Computed values

At the HISS+SOC level, the (001) facet of Rh₂B [Pnnm] (4.7 Å film) (remark: doubtful: it includes the strain energy of another functional's geometry) shows a surface energy of 2.8 J/m2.
According to DFT (PBEsol), the (001) facet of HgKSe [C2/m] (7.2 Å film) has a surface energy of 0.2 J/m2.
At the DFT (PBEsol) level, the (11-20) surface of Ga4BP5 [R3m] (5.6 Å film) shows a surface energy of 0.8 J/m2.
According to HSE06 hybrid DFT, the (11-20) facet of GaBP₂ [P3m1] (3.5 Å film) has a surface energy of 0.4 J/m2.
According to DFT (PBEsol), the (11-20) surface of InGa4PSb4 [R3m] (6.4 Å film) has a surface energy of 0.5 J/m2.
At the HSE06 hybrid DFT level, the (10-11) facet of Pt₃Ru₂ [R-3m] (7.0 Å film) (remark: doubtful: it includes the strain energy of another functional's geometry) shows a surface energy of 2.4 J/m2.
At the MACE-MPA-0 (machine-learned potential) level, the (100) surface of D022 VPt3 [I4/mmm] (7.7 Å film) shows a surface energy of 2.1 J/m2.
At the DFT-LDA level, the (100) surface of Ta6WC7 [C2/m] (9.8 Å film) (remark: doubtful: it includes the strain energy of another functional's geometry) shows a surface energy of 2.6 J/m2.
At the r2SCAN meta-GGA level, the (10-10) facet of Sn₃IrLa₃Ge₂ [P-62m] (6.6 Å film) shows a surface energy of 0.6 J/m2.
At the HISS level, the (11-20) facet of InTi₄GeC₂ [P-6m2] (6.2 Å film) (remark: doubtful: it includes the strain energy of another functional's geometry) shows a surface energy of 2.5 J/m2.
According to SevenNet-0 (machine-learned potential), the (101) facet of MnTl₂Cl₂Br₄ [I4/mmm] (22.8 Å film) has a surface energy of 0.0 J/m2.
At the SevenNet-l3i5+D3(BJ) (machine-learned potential) level, the (100) surface of Mg4NiO5 [C2/m] (8.6 Å film) shows a surface energy of 3.4 J/m2.